DFT results

We ran PBE on tetragonal LiMgPd2Sb2 [P-4m2, No. 115] (wavelength: 633, thickness: 10) and found that its yellowness b* is 25, its chroma C* is 46, its share of sunlight that a flat surface absorbs is 31 %, its transmittance of daylight through a film 10 nm thick is 79 %, its width of the hyperbolic range of photon energy is 0.00 eV and its contrast of the reflectance between polarisations at 633 nm is 2 points.

We ran PBEsol on monoclinic Sc2Zr3S7 [C2/m, No. 12] (wavelength: 633, thickness: 200) and found that its yellowness b* is 0.00, its chroma C* is 8, its share of sunlight that a flat surface absorbs is 56 %, its transmittance of daylight through a film 200 nm thick is 0.0 %, its width of the hyperbolic range of photon energy is 0.67 eV and its contrast of the reflectance between polarisations at 633 nm is 24 points.

We ran PBEsol on LiMgIr [P63/mmc] (wavelength: 633, thickness: 10) and found that its yellowness b* is 8, its chroma C* is 10, its share of sunlight that a flat surface absorbs is 36 %, its transmittance of daylight through a film 10 nm thick is 21 %, its width of the hyperbolic range of photon energy is 0.00 eV and its contrast of the reflectance between polarisations at 633 nm is 8 points.

When half-Heusler MgCuSb (wavelength: 250, thickness: 10) is calculated with PBEsol, the yellowness b* is -10, the chroma C* is 10, the share of sunlight that a flat surface absorbs is 53 %, the transmittance of daylight through a film 10 nm thick is 17 %, the width of the hyperbolic range of photon energy is 0.00 eV and the contrast of the reflectance between polarisations at 250 nm is 0 points.

We ran r2SCAN on tetragonal Ag28O9 [P-42m, No. 111] (wavelength: 555, thickness: 200) and found that its yellowness b* is 12, its chroma C* is 17, its share of sunlight that a flat surface absorbs is 58 %, its transmittance of daylight through a film 200 nm thick is 1 %, its width of the hyperbolic range of photon energy is 0.31 eV and its contrast of the reflectance between polarisations at 555 nm is 23 points.

We ran PBE on monoclinic HfTa3N6 [C2/m, No. 12] (wavelength: 633, thickness: 10) and found that its yellowness b* is 1, its chroma C* is 4, its share of sunlight that a flat surface absorbs is 63 %, its share of daylight that a film 10 nm thick passes is 38 % and its width of the hyperbolic range of photon energy is 0.00 eV.

When tetragonal Na2Sr2Tl [I4/mmm, No. 139] (wavelength: 633, thickness: 10) is calculated with PBEsol, the yellowness b* is 12, the chroma C* is 12, the share of sunlight that a flat surface absorbs is 30 %, the transmittance of daylight through a film 10 nm thick is 59 %, the width of the hyperbolic range of photon energy is 0.00 eV and the contrast of the reflectance between polarisations at 633 nm is 3 points.

When trigonal ZnB2N2 [P-3m1, No. 164] (wavelength: 633, thickness: 10) is calculated with PBEsol, the yellowness b* is 4, the chroma C* is 14, the share of sunlight that a flat surface absorbs is 58 %, the share of daylight that a film 10 nm thick passes is 49 % and the width of the hyperbolic range of photon energy is 1.30 eV.